First-principles data

reactant-complex minimum on the gas-phase potential energy surface for the oxidative addition Ru(CO)4 + SiH2Cl2 → RuH(SiHCl2)(CO)4, calculated as a singlet by PW6B95-D3(BJ)//ωB97X-D3(BJ) (remark: not checked against measurements) => enthalpy change from the free reactants at 298 K -24.7 kJ mol⁻¹
pre-reaction complex of the gas-phase insertion SiH2Cl2 + SiH2 → SiH3SiHCl2, calculated as a singlet by PW6B95-D3(BJ)//ωB97X-D3(BJ) (remark: not checked against measurements) => enthalpy change from the free reactants at 298 K -45.6 kJ mol⁻¹
the reactant complex of the gas-phase ligand exchange NbBr5 + Al(C2H5)3 → Nb(C2H5)Br4 + Al(C2H5)2Br, singlet by r2SCAN-D4//ωB97X-D3(BJ) (remark: not checked against measurements) => enthalpy change from the free reactants at 298 K -34.0 kJ mol⁻¹
reactant-side complex along the gas-phase abstraction path from WCl6 + SiCl3 to WCl5 + SiCl4, doublet state by PBE0-D3(BJ)//ωB97X-D3(BJ) (remark: not checked against measurements; strong spin-orbit coupling is left out) => enthalpy change from the free reactants at 298 K -13.3 kJ mol⁻¹